According to HSE06+D3, Li6NI3 (No. 148) has an E_form of -1.0 eV atom⁻¹.
At the r²SCAN with spin-orbit coupling level, HgLi2I4 (No. 25) shows a fraction of the CBM spin texture along a single axis (r2SCAN) of 98 %, a r²SCAN spin-splitting energy ΔE at the CBM of 75 meV, a uniaxial share of the spin texture around the valence band maximum, calculated with r2SCAN of 72 %, a VBM spin splitting (r2SCAN) of 29 meV and a linear spin-splitting coefficient at the conduction band minimum (r2SCAN) of 1.12 eV Å.